DFT results

We ran HISS on a substitutional fluorine impurity (F_O) in amorphous InGaZnO4 prepared by melt quenching at 270 K/ps (O site, original bond lengths Ga–O 1.83 Å, Zn–O 2.02 Å, In–O 2.14 and 2.21 Å) (remark: a learned potential made the glass; not checked against measurements; one site in one model) and found that its Fermi level, counted upwards from the conduction band minimum, at which the ion takes two electrons and parts into a neutral O vacancy and a distant ion (charge +1) is -0.03 eV.